Crystal  System  Theory  Remark  Initial-state average ICOHP of the back bonds to Ir left unbroken, for surface Ir that gains 1 added Cl neighbors [eV]  Average back-bond ICOHP to Ir after surface modification (unbroken bonds, surface Ir with 1 added Cl) [eV]
Cl-covered Ir(100) at a coverage of 10.2 Cl atoms/nm², starting from the clean surface  A = 1.18 nm² per surface cell  r2SCAN+rVV10  from a provisional projection  -1.62  -1.55